Simulation summary

| compound | space group | functional | remark | ΔEf [eV per atom] |
|---|---|---|---|---|
| SnPtS2Se2 | #156 | r2SCAN+D3(BJ) | - | -0.48 |
| VRh3 | Pm-3m | DFT (PBEsol) | - | -0.40 |
| LuAlO3 (LuAP) | #74 | DFT (PBEsol) | - | -3.37 |
| Ta4As5P3 | #1 | DFT (r2SCAN) | - | -0.61 |
| Ru3CuAl4 | P4/mmm | DFT (r2SCAN) | - | -0.67 |
| Ga2AlAs3 | #20 | r2SCAN+D4+SOC | doubtful: it includes the strain energy of another functional's geometry | -0.50 |
| KGaH | #166 | DFT (LDA) | doubtful: it includes the strain energy of another functional's geometry | -0.26 |
| Y6Pd2LiZn3 | I4mm | hybrid DFT (HSE06) | - | -0.55 |